r²SCAN+rVV10 run on amorphous Si63B37 oxynitride with 48% N (remark: a learned potential made the glass) finished: ρ = 2.412 g/cm3, Young modulus = 113 GPa, average cation coordination = 3.59, average bond length d_avg = 1.608 Å, ΔEf = -1.85 eV/atom
r²SCAN+rVV10 run on amorphous In20.6Sn16.2O63.2 (remark: a learned potential made the glass) finished: ρ = 6.706 g/cm3, Young modulus = 120 GPa, average cation coordination = 5.78, average bond length d_avg = 2.118 Å, ΔEf = -1.78 eV/atom
r²SCAN run on amorphous CoP (atomic ratio Co:P = 79:21) (remark: a learned potential made the glass) finished: ρ = 8.099 g/cm3, average number of nearest neighbors per atom = 11.9, average bond length d_avg = 2.474 Å, ΔEf = -0.112 eV/atom
r²SCAN+rVV10 run on amorphous Si75Y17Ca8 oxynitride with 75% N (remark: a learned potential made the glass) finished: ρ = 3.346 g/cm3, Young modulus = 160 GPa, average cation coordination = 4.52, average bond length d_avg = 1.960 Å, ΔEf = -1.72 eV/atom
r²SCAN run on amorphous FeBC (atomic ratio Fe:B:C = 75:15:10) (remark: a learned potential made the glass) finished: ρ = 7.257 g/cm3, average number of nearest neighbors per atom = 11.8, average bond length d_avg = 2.447 Å, ΔEf = 0.109 eV/atom
r²SCAN+rVV10 run on amorphous Nb–La–Si–O (21.4 at.% Nb, 4.9 at.% La, 4.3 at.% Si and 69.4 at.% O) (remark: a learned potential made the glass) finished: ρ = 4.557 g/cm3, Young modulus = 68.0 GPa, average cation coordination = 5.75, average bond length d_avg = 2.047 Å, ΔEf = -3.01 eV/atom
r²SCAN+rVV10 run on amorphous Hf–Al–O (24.3 at.% Hf, 10.9 at.% Al and 64.9 at.% O) (remark: a learned potential made the glass) finished: ρ = 8.019 g/cm3, Young modulus = 155 GPa, average cation coordination = 5.90, average bond length d_avg = 2.039 Å, ΔEf = -3.59 eV/atom
r²SCAN+rVV10 run on amorphous GeSbSe (atomic ratio Ge:Sb:Se = 25:38:37) (remark: a learned potential made the glass) finished: ρ = 5.334 g/cm3, Young modulus = 29.0 GPa, average number of nearest neighbors per atom = 2.97, average bond length d_avg = 2.635 Å, ΔEf = -0.0425 eV/atom